Simulation summary

cubic Cu$_{2}$LiF$_{4}$ (Fd-3m)
functional: WC
remark: doubtful: it includes the strain energy of another functional's geometry
E$_{form}$: -1.68 eV/atom